{"formula": "amorphous Al0.54Hf0.46O0.794N0.624", "xc": "r2SCAN+rVV10", "remark": "a learned potential made the glass", "harmonic heat capacity (500 K) [J/(g K)]": 0.440, "harmonic heat capacity (600 K) [J/(g K)]": 0.460}
{"formula": "amorphous Ta53Zr47", "xc": "DFT-r2SCAN", "remark": "a learned potential made the glass; some cells are partly ordered", "harmonic heat capacity (100 K) [J/(g K)]": 0.136, "harmonic heat capacity (150 K) [J/(g K)]": 0.158, "harmonic heat capacity (200 K) [J/(g K)]": 0.167, "harmonic heat capacity (250 K) [J/(g K)]": 0.171, "harmonic heat capacity (300 K) [J/(g K)]": 0.174, "harmonic heat capacity (400 K) [J/(g K)]": 0.176}
{"formula": "amorphous Ge11Sb43Te21Se25", "xc": "r2SCAN+rVV10", "remark": "a learned potential made the glass", "harmonic heat capacity (500 K) [J/(g K)]": 0.231, "harmonic heat capacity (600 K) [J/(g K)]": 0.232}
{"formula": "amorphous 53.5ZnO·27.8GeO2·7In2O3·11.8SnO2", "xc": "r2SCAN+rVV10", "remark": "a learned potential made the glass", "harmonic heat capacity (500 K) [J/(g K)]": 0.530, "harmonic heat capacity (600 K) [J/(g K)]": 0.547}
{"formula": "amorphous Ge34Si35Te31", "xc": "r2SCAN+rVV10", "remark": "a learned potential made the glass", "harmonic heat capacity (100 K) [J/(g K)]": 0.197, "harmonic heat capacity (150 K) [J/(g K)]": 0.246, "harmonic heat capacity (200 K) [J/(g K)]": 0.276, "harmonic heat capacity (250 K) [J/(g K)]": 0.294, "harmonic heat capacity (300 K) [J/(g K)]": 0.305, "harmonic heat capacity (400 K) [J/(g K)]": 0.318}
{"formula": "amorphous Si0.75Al0.16B0.09O0.662N0.809", "xc": "r2SCAN+rVV10", "remark": "a learned potential made the glass", "harmonic heat capacity (500 K) [J/(g K)]": 0.987, "harmonic heat capacity (600 K) [J/(g K)]": 1.06}
{"formula": "amorphous Si49Al34Mg17 oxide", "xc": "r2SCAN+rVV10", "remark": "a learned potential made the glass", "harmonic heat capacity (100 K) [J/(g K)]": 0.261, "harmonic heat capacity (150 K) [J/(g K)]": 0.426, "harmonic heat capacity (200 K) [J/(g K)]": 0.565, "harmonic heat capacity (250 K) [J/(g K)]": 0.680, "harmonic heat capacity (300 K) [J/(g K)]": 0.774, "harmonic heat capacity (400 K) [J/(g K)]": 0.911}
{"formula": "amorphous Ta79Si12La9 oxide", "xc": "r2SCAN+rVV10", "remark": "a learned potential made the glass", "harmonic heat capacity (100 K) [J/(g K)]": 0.136, "harmonic heat capacity (150 K) [J/(g K)]": 0.198, "harmonic heat capacity (200 K) [J/(g K)]": 0.245, "harmonic heat capacity (250 K) [J/(g K)]": 0.282, "harmonic heat capacity (300 K) [J/(g K)]": 0.309, "harmonic heat capacity (400 K) [J/(g K)]": 0.347}
{"formula": "amorphous 36.1La2O3·63.9TiO2", "xc": "r2SCAN+rVV10", "remark": "a learned potential made the glass", "harmonic heat capacity (500 K) [J/(g K)]": 0.498, "harmonic heat capacity (600 K) [J/(g K)]": 0.512}
{"formula": "amorphous 37Al2O3·34.2BaO·21.9SiO2·6.8SrO", "xc": "r2SCAN+rVV10", "remark": "a learned potential made the glass", "harmonic heat capacity (100 K) [J/(g K)]": 0.220, "harmonic heat capacity (150 K) [J/(g K)]": 0.319, "harmonic heat capacity (200 K) [J/(g K)]": 0.401, "harmonic heat capacity (250 K) [J/(g K)]": 0.466, "harmonic heat capacity (300 K) [J/(g K)]": 0.519, "harmonic heat capacity (400 K) [J/(g K)]": 0.592}
{"formula": "amorphous B58Si24Y18 oxide", "xc": "r2SCAN+rVV10", "remark": "a learned potential made the glass", "harmonic heat capacity (100 K) [J/(g K)]": 0.262, "harmonic heat capacity (150 K) [J/(g K)]": 0.394, "harmonic heat capacity (200 K) [J/(g K)]": 0.506, "harmonic heat capacity (250 K) [J/(g K)]": 0.602, "harmonic heat capacity (300 K) [J/(g K)]": 0.684, "harmonic heat capacity (400 K) [J/(g K)]": 0.812}
{"formula": "amorphous 30.3La2O3·48.5TiO2·21.2Ta2O5", "xc": "r2SCAN+rVV10", "remark": "a learned potential made the glass", "harmonic heat capacity (100 K) [J/(g K)]": 0.164, "harmonic heat capacity (150 K) [J/(g K)]": 0.239, "harmonic heat capacity (200 K) [J/(g K)]": 0.296, "harmonic heat capacity (250 K) [J/(g K)]": 0.338, "harmonic heat capacity (300 K) [J/(g K)]": 0.369, "harmonic heat capacity (400 K) [J/(g K)]": 0.408}
{"formula": "amorphous 53HfO2·47SrO", "xc": "r2SCAN+rVV10", "remark": "a learned potential made the glass", "harmonic heat capacity (500 K) [J/(g K)]": 0.361, "harmonic heat capacity (600 K) [J/(g K)]": 0.370}
{"formula": "amorphous Si0.79Sr0.16Mg0.05O0.648N0.761", "xc": "r2SCAN+rVV10", "remark": "a learned potential made the glass", "harmonic heat capacity (500 K) [J/(g K)]": 0.821, "harmonic heat capacity (600 K) [J/(g K)]": 0.873}
{"formula": "amorphous 90.1TiO2·9.9Bi2O3", "xc": "r2SCAN+rVV10", "remark": "a learned potential made the glass", "harmonic heat capacity (100 K) [J/(g K)]": 0.197, "harmonic heat capacity (150 K) [J/(g K)]": 0.307, "harmonic heat capacity (200 K) [J/(g K)]": 0.394, "harmonic heat capacity (250 K) [J/(g K)]": 0.459, "harmonic heat capacity (300 K) [J/(g K)]": 0.506, "harmonic heat capacity (400 K) [J/(g K)]": 0.567}
{"formula": "amorphous 24Bi2O3·13Al2O3·63TeO2", "xc": "r2SCAN+rVV10", "remark": "a learned potential made the glass", "harmonic heat capacity (100 K) [J/(g K)]": 0.162, "harmonic heat capacity (150 K) [J/(g K)]": 0.220, "harmonic heat capacity (200 K) [J/(g K)]": 0.264, "harmonic heat capacity (250 K) [J/(g K)]": 0.297, "harmonic heat capacity (300 K) [J/(g K)]": 0.322, "harmonic heat capacity (400 K) [J/(g K)]": 0.354}